initially bare TiN(100), then modified (N replaced by 2 O: 1.4 per nm²), recoil ejection of O from the surface, PKA: outermost O with 1 O–Ti bond to the surface, E_PKA = 8.362 eV, direction: outward normal, cell: 0.71 nm², temperature: 0 K, one trajectory by r2SCAN molecular dynamics -> kinetic energy of the oxygen atom's motion normal to the surface at 5.7 fs into the trajectory 5.74 eV, kinetic energy of the oxygen atom's motion normal to the surface at 13.02 fs into the trajectory 3.35 eV, kinetic energy of the oxygen atom's motion normal to the surface at 20.68 fs into the trajectory 2.27 eV, kinetic energy of the oxygen atom's motion normal to the surface at 32.07 fs into the trajectory 1.44 eV, kinetic energy of the oxygen atom's motion normal to the surface at 46.01 fs into the trajectory 1.05 eV, kinetic energy of the oxygen atom's motion normal to the surface at 59.14 fs into the trajectory 0.87 eV